DFT results

Crystal & Method & Remark & Calculated optical band gap (Tauc) [eV] & n(633 nm) \\
\hline
a-ZrSiON (23.9 at.% Zr, 11.8 at.% Si, 50.2 at.% O and 14.1 at.% N) & r2SCAN with HSE06's shift & a learned potential made the glass & 3.98 & 2.122 \\